Crystal; Symmetry; System; Functional; Remark; Result
(0001)-oriented AlN with three-quarters of a monolayer of fluorine atoms, referenced to the topmost aluminum layer; -; "Cl atom (bonded to H, and to Al of the surface; donating an H bond to F) of intact adsorbed HCl, coverage = 1.00/nm2"; PBEsol ΔSCF on r2SCAN+rVV10 geometries; "its lab check passed, but had no case like this; the slab has an unscreened polarization field; the slab's own field lowers the top's lines by roughly 0.55 eV against the substrate's; at best metastable, as a reacted form is lower; a bond of the surface opens"; core-level Cl 2p3/2 binding energy (from the vacuum level of the adsorbate-free surface, calibrated to one measured line) 206.59 eV
α-cristobalite SiO2(101) surface with a single-silanol density of 4.9 nm⁻²; -; "reaction O-WCl4* + AlEt3 → O-WEtCl3* + AlEt2Cl (ligand swap with a co-reactant; following O-H* + WCl5 → O-WCl4* + HCl; the grafted W is bonded to one O and one OH of the surface), in-plane supercell area 1.63 nm²"; r2SCAN+rVV10; -; length of the new W-C bond in the product 2.10 Å
cluster of 2 Au atoms on a MoSe2 monolayer; -; adsorption only, no surface reaction; DFT (PBEsol); the same calculation in r2SCAN+rVV10 missed its lab check; energy of the heaped or upright form less the flat-lying form -0.23 eV
wurtzite GaN; P6_3mc; (v_Ga + F_i) complex, spin-polarized, total moment 0 μB at charge state -2 and 1 μB at charge state -3; HSE06 hybrid DFT; "a lower electronic state was found; one charge is never the lowest (negative U); from an extrapolated curve; such values missed their lab check"; relaxation energy (charge -3, from the geometry of charge -2) 3.91 eV
amorphous Al2O3 film on amorphous SiO2; -; "Si atom (bonded to 4 O at 1.58 to 1.65 Å; 3.1 Å from the defect's centre; 6.1 Å into the amorphous SiO2 from the other interface) at an O vacancy (charge +2; 4.8 Å into the amorphous SiO2 from the interface) in a stack"; HSE06 ΔSCF; "atoms' shifts narrowly missed their lab check; one small model of the interface; atoms move off their sites; the frozen core made Si's shifts 12% too large in test molecules"; core-level Si 2p binding-energy shift (relative to the same atom without the defect) 1.05 eV
sublimation 1/3 Ag3(C5HF6N2)3(s) → AgC5F6HN2(g) (C5HF6N2 has SMILES FC(F)(F)c1cc(C(F)(F)F)[n-]n1); -; crystalline molecular solid, P-1, 2 formula units per primitive unit cell, crystallographic disorder removed in the model; rev-vdW-DF2; "this method missed its lab check on differences between like compounds; probably too high, as the crystal has no thermal expansion or disorder; a very soft mode may overstate the entropy and pressure"; sublimation entropy at 298 K and 1 bar 241 J/(mol K)
amorphous HfO2 surface with 6.7 OH groups per nm²; -; "band of the bend of OH bonded to two Hf (the 2nd highest in wavenumber of 6 such; 2 modes per cell), 1.2 nm² per periodic cell"; r2SCAN+rVV10; "such values missed their lab check in r2SCAN+rVV10; one small patch, and a learned potential made the glass"; "harmonic wavenumber of the band's lowest mode 926 cm-1; harmonic wavenumber of the band's highest mode 956 cm-1; harmonic wavenumber (as seen by a field normal to the surface) 927 cm-1; harmonic wavenumber (as seen by a field parallel to the surface) 935 cm-1"
Ge(100)-(2×1):H,SH with one of each on every dimer and all SH along the same edge of the row; -; "surface S atom (bonded to Ge, and to Ti of the adsorbate; 0.2 Å below the adsorbate-free surface's top heavy atom) beside the adsorbed product of the step S-H* + TiCl4 → S-TiCl3* + HCl, coverage = 0.78/nm2"; r2SCAN on r2SCAN+rVV10 geometries; the product may have lower forms; "Bader charge of S (ground state) -0.80 e; Bader charge of S (with the core hole, counting its charge) -0.53 e"